Crystal & Symmetry & System & Theory & Remark & Result \\
\hline
BaSrZrTiO6 & #47 & - & HSE03 & - & calculated smallest direct gap 3.680 eV \\
Gd2Co2AlAs (gadolinium cobalt aluminum arsenide) & #99 & - & PET-OMat-S (machine-learned potential) & without LO-TO splitting & highest zone-center phonon 326 cm⁻¹ \\
ScGaN2 & R-3m & on the lattice of ScInN2 & WC & - & calculated band gap 0.68 eV \\
Li4SiCS6 & C2 & - & optB88-vdW & - & hole mass (harmonic mean over directions) 0.991 m_e \\
ReMoO6 (rhenium molybdenum oxide) & #25 & - & SevenNet-l3i5 (machine-learned potential) & - & volume 13.9 Å³ per atom \\
MgZnO2 (magnesium zinc oxide) & #156 & (0001)-plane biaxial strain: -4.5%, cell clamped out of plane & SevenNet-l3i5 (machine-learned potential) & - & energy relative to the unstrained cell 48.85 meV/atom; mean in-plane stress, positive in tension -15.41 GPa \\
211 MAX phase vanadium aluminium carbide & - & uniaxial strain ε = +2.4% along [11-20] & LAK & - & density of states within about 0.2 eV of the Fermi level 0.538 states/eV per atom \\
YNi2B2C (yttrium nickel borocarbide) & #139 & +1% (001) biaxial strain & r2SCAN & - & density of states within about 0.2 eV of the Fermi level 0.457 states/eV per atom \\
Cu2GaAlO4 (copper gallium aluminum oxide) & #164 & - & PBEsol & - & elastic constant C33 539.1 GPa; elastic constant C44 33.43 GPa; Poisson's ratio (Hill average) 0.321; longitudinal speed of sound in a polycrystal 6.845 km/s; transverse speed of sound in a polycrystal 3.511 km/s; elastic Debye temperature 535.9 K \\
AlInGa2S6 (aluminum indium gallium sulfide) & #146 & ε = +3% along [11-20], all other strain components zero & PBE+D3 & - & electron effective mass 0.08 electron masses \\
Co-Pt-Ni compound CoPt3Ni2 & #12 & +0.75% (001) biaxial strain & SevenNet-l3i5 (machine-learned potential) & - & volume 13.7 Å³ per atom \\
Hf4Al3C6 & P63/mmc & - & PBEsol & - & density of states within about 0.4 eV of the Fermi level 0.085 states/eV per atom \\